Computed values

| Formula | Space group | System | Theory | Result |
|---|---|---|---|---|
| barium niobium oxide (Ba<sub>4</sub>Nb<sub>25</sub>O<sub>40</sub>) | P2/m, No. 10 | (001) surface | r²SCAN | specific surface energy 0.70 J m⁻² |
| NaCa2LaF8 | I4/mmm | (213) surface | r²SCAN | specific surface energy 0.60 J m⁻² |
| Rb2WO4 | Pnma | - | r2SCANh | computed electronic band gap 6.07 eV |
| La(CN<sub>2</sub>)Cl | P2<sub>1</sub>/m, No. 11 | - | r2SCANh | ε(0) 13.3 |